First-principles data

Formula	Space group	System	Functional	Remark	Result
clean 2×1-reconstructed Si(001) surface	-	band of the twist of GeH2 bonded to two Ge (one mode per cell) at the reacting site after the step Ge2H6(g) → Ge2H5* + H* (at the two atoms of one dimer (bare Ge and bare Ge)), 2.4 nm² cell	rev-vdW-DF2	the product may have lower forms	harmonic wavenumber 585 cm-1
MgZn3Se4	P-43m	Ga on Zn's site, an ordered alloy	HSE06 hybrid DFT	a further charge may be stable; this method missed its lab check	highest stable charge 1 e; lowest stable charge 0.00 e
F_O in a-InGaZnO4	-	at an O site originally bonded to Zn at 1.91 Å, In at 2.09 Å, In at 2.18 Å, In at 2.27 Å	DD-PBE0	a learned potential made the glass; not checked against measurements; one site in one model	Fermi level, counted upwards from the conduction band minimum, at which the ion takes two electrons and parts into a neutral O vacancy and a distant ion (charge +1) -0.17 eV
OH-terminated α-cristobalite SiO2(101) with 4.9 single Si-OH groups per nm²	-	band of the Si-O stretch of OH bonded to Si (one mode per cell) at the reacting site after the step O-H* + Ru(EtCp)(dmpd) → O-Ru(EtCp)* + Hdmpd (dmpd = 2,4-dimethylpentadienyl), 1.6 nm² cell	rev-vdW-DF2	such values missed their lab check in r2SCAN+rVV10; the product may have lower forms	harmonic wavenumber 892 cm-1
MgO	Fm-3m	Na on Mg's site next to a vacancy of O, charge 0, spin 1/2, about C4v symmetry, nucleus: O with 6 Mg at 2.09 to 2.13 Å, 2.09 Å from the atom with the most spin, mean of 4 alike	r²SCAN on HSE06 geometries	in a test radical the isotropic part was over 25% off the all-electron value	isotropic ¹⁷O hyperfine coupling a -18.7 MHz; axial ¹⁷O hyperfine coupling b (A∥ = a + 2b) -3.68 MHz
amorphous In-Ga oxide (In:Ga = 1:2)	-	O atom (neighbours In at 2.04 Å (which has 4 O), In at 2.11 Å (4 O), In at 2.24 Å (6 O); 3.38 Å from the defect) at an O vacancy holding one H (charge 0; as H on metal; the missing O was bonded to 1 In and 2 Ga; nearest metals Ga at 1.8 Å, In at 2.2 Å, Ga at 2.3 Å, Ga at 3.3 Å and Ga at 3.7 Å)	HSE06 on r²SCAN geometries	a learned potential made the glass; this form is never the stable one in HSE06	net s spin on the atom (in its PAW sphere) 0.009 electrons; net p spin on the atom (in its PAW sphere) 0.091 electrons
silicon vacancy with 2 added hydrogen atoms near the interface of Si2N2O on silicon(001)	-	3.5 Å into the Si from interface 1	HSE06 hybrid DFT	one site in one model; a broken-symmetry spin state; includes a wider rearrangement of the stack; not checked against measurements	binding energy (positive if bound) relative to 2 free H atoms (charge 0 before and after) 6.95 eV
monoclinic hafnia	-	nearest-neighbor S_O–W_Hf pair, charge +2, on the O site with 3 Hf at 2.04 to 2.14 Å, atom: S with 1 W at 2.28 Å, 4 Hf at 2.43 to 3.21 Å and 7 O at 2.60 to 2.92 Å, part of the defect	r2SCAN meta-GGA	-	Bader charge of S (ground state) -0.90 e
gallium nitride	-	Rh_i, charge -1	r2SCAN meta-GGA	-	Bader charge of N (mean over 2 atoms 2.1 Å from the defect's centre) -1.52 e; Bader charge of Ga (one atom 2.2 Å from the defect's centre) 1.20 e; Bader charge of Ga (mean over 2 atoms 2.4 Å from the defect's centre) 1.57 e; Bader charge of N (one atom 2.4 Å from the defect's centre) -1.59 e; Bader charge of Ga (mean over 2 atoms 2.5 Å from the defect's centre) 1.59 e; Bader charge of Ga (one atom 2.9 Å from the defect's centre) 1.61 e
HfS2 (P-3m1) with Ta on 4.17% of the Hf sites (6.2×10²⁰ cm⁻³)	-	bulk layered crystal, periodic array of neutral dopants, at the undoped r2SCAN+rVV10 lattice, site symmetry -3m, no spin-orbit coupling	TASK on r²SCAN+rVV10 geometries	not checked against measurements; another form is close in energy, and other methods may prefer it	share of the conduction band edge on Ta 14 %; spin splitting of the conduction band edge (minority minus majority) 0.063 eV
step from cyclo[CCH2CH2CHCHCHCH2CH]* and O* (initial state) to cyclo[CCH2CH2CCHCH2CHCH]* and OH* (final state) on the Ir(100) facet	-	-	rev-vdW-DF2	not checked against measurements	reaction energy (each species adsorbed separately) -0.38 eV
a-Si3N4 with 4.3 NH2/nm² and 4.3 NH/nm²	-	etch step (*N)2(*NH)Si(NH2) + HF(g) → (*N)(*NH)SiF(NH2) + *NH (HF breaking the Si-N back bond (to *N)), at the Si that starts bonded to N at 1.71, N at 1.71, N at 1.81 and N at 1.85 Å, whose 1.85 Å bond breaks, 1.16 nm² cell	HSE06-D3(BJ)//r²SCAN+rVV10	not checked against measurements; one patch of a glass that a learned potential made; one site of one small amorphous model; the surface is metastable, as it has a lower form	adsorption energy before reaction (negative if bound) -0.89 eV
amorphous In-Ga-Zn oxide (In:Ga:Zn = 5:1:6)	-	Zn atom (bonded to 4 O; 3.27 Å from the defect) at interstitial H (charge -1; as a hydroxyl; nearest metals In at 2.7 Å, Zn at 2.7 Å, Ga at 2.8 Å, Zn at 2.8 Å and Zn at 3.3 Å)	HSE06 on r²SCAN geometries	such values missed their lab check; a learned potential made the glass; it may ionize in a larger cell; metals trap two of the electrons, and in HSE06 such forms are almost never as stable as charge +1	quadrupole coupling C_Q of ⁶⁷Zn 23.6 MHz
GeAsSe	Pnna	interstitial Si	r²SCAN+rVV10 with HSE06 band edges	a lower state may be missing; a charge may not be stable	transition level above valence band (-1/-2) 1.64 eV; transition level below conduction band (-1/-2) 0.63 eV
adsorbate-free Mo(110)	-	band of the antisymmetric C-H stretch of CH3 bonded to Al and Mo (one mode per cell) at the reacting site after the step AlHMe2 → AlMe2* + H*, 1.1 nm² cell	DFT (PBEsol)	such values missed their lab check in r2SCAN+rVV10; the product may have lower forms	harmonic wavenumber 3031 cm-1
monoclinic gallium(III) oxide	-	Ca_Ga, on the Ga site with 6 O neighbours at a mean 2.00 Å, net spin 1 μB at charge 0 and 0 μB at charge -1	HSE06 hybrid DFT	from an extrapolated curve; such barriers missed their lab check, and real ones can be far lower	Marcus capture barrier (electron capture at charge 0) 1.22 eV
amorphous 1:4:1 indium-gallium-zinc oxide	-	O atom (bonded to 3 Ga; 3.33 Å from the defect) at interstitial H (charge -1; as H on metal; nearest metals Ga at 1.6 Å, Ga at 1.8 Å, Zn at 2.8 Å, Ga at 3.1 Å and In at 3.2 Å)	r2SCAN meta-GGA	such values missed their lab check; a learned potential made the glass; usually not the lowest form at this charge	quadrupole coupling C_Q of ¹⁷O 5.17 MHz; field-gradient asymmetry η 0.22
baddeleyite (zirconium dioxide)	-	nearest-neighbor Nb_Zr–Sc_Zr pair, charge -1, spin 1/2, about C1 symmetry, nucleus: Zr with 7 O at 2.06 to 2.27 Å, 3.32 Å from the atom with the most spin	DD-PBE0 on HSE06 geometries	hardly checked against measurements for such a metal; the isotropic part is numerically unsure by about 3 MHz; the isotropic part lacks core polarization	isotropic ⁹¹Zr hyperfine coupling a -4.42 MHz
bare hexagonal La2O3(0001)	-	surface O atom (bonded to 3 La, and to Si of the adsorbate; 0.6 Å above the adsorbate-free surface's top heavy atom) beside reacted SiHCl3 (split into Cl2HSi (on La and O) and Cl (on La)), coverage 0.83 per nm²	PBEsol ΔSCF on r²SCAN+rVV10 geometries	its lab check passed, but had no case like this; the substrate's O line converged slowly; other products may be lower; a little less sure, as it converged slowly	core-level O 1s binding-energy shift (relative to the substrate's own line) 2.39 eV
silver	No. 225	substitutional In-Mn pair (both on Ag sites), 108-site supercell, 2.97 Å apart, on lattice sites 2.90 Å apart, sharing 4 host neighbours	PBEsol on rescaled r²SCAN geometries	the same calculation in r2SCAN missed its lab check on indium's pairs in Cu and Ag	binding energy (positive if they attract) -0.017 eV
reaction 1/2 [Cu(Me-amd)]2(g) + 1/2 Al(CH3)3(g) → Cu(s) + 1/2 Al(Me-amd)(CH3)2(g) + 1/2 HMe-amd(g) + 1/4 C2H4(g)	-	HMe-amd: N,N'-dimethylacetamidine, Me-amd: N,N'-dimethylacetamidinate	r²SCAN+rVV10//rev-vdW-DF2	this method missed its lab check, putting depositions too far uphill	electronic reaction energy -1.26 eV; reaction free energy with each gas at 1 bar (200 °C) -1.46 eV; reaction free energy with each gas at 1 bar (300 °C) -1.50 eV; reaction free energy with each gas at 1 bar (400 °C) -1.55 eV
Ga-Zn-O in the amorphous phase (Ga:Zn at. ratio 5:1)	-	Ga atom (bonded to 4 O; 3.83 Å from the defect) at interstitial H (charge -1; as a hydroxyl; nearest metals Ga at 2.5 Å, Zn at 2.5 Å, Ga at 2.6 Å, Ga at 2.7 Å and Ga at 2.9 Å)	r2SCAN meta-GGA	not checked against measurements; a learned potential made the glass; metals trap two of the electrons; without the cell's charged background, about 0.2 eV higher per unit of positive charge; with the core hole its sign may differ	initial-state Ga 1s binding-energy shift (relative to its element's mean in the defect-free film) -0.29 eV; initial-state Ga 1s binding-energy shift (relative to the same atom without the defect) -0.14 eV
Ti2CN	No. 141	diffusion of interstitial F, at rest F takes a site of N and pushes that atom out	RPBE on rescaled r²SCAN geometries	not checked against measurements; the lowest interstitial has a host atom off its site, which may take a high barrier to reach; in the undisturbed crystal it would dissolve less, bind to vacancies much more strongly and perhaps move faster; reaching this path from the most stable site may cost more	migration barrier for diffusion in three dimensions (without zero-point energy) 2.34 eV; migration barrier for diffusion in three dimensions (with zero-point energy from r2SCAN) 2.34 eV
freestanding TiO2 thin film with (001) surfaces and 2 cation layers derived from the orthorhombic α-PbO2-type structure (Pbcn)	-	indexed on a 4.5 × 5.5 × 4.9 Å cell, bare	HSE06 on r²SCAN+rVV10 geometries	not checked against measurements; the film left that phase as it relaxed, and what it became depends on the search; the k-mesh can miss a band edge	ionisation energy (mean of both faces) 9.77 eV; electron affinity (mean of both faces) 4.83 eV; calculated band gap (counting any surface states) 4.94 eV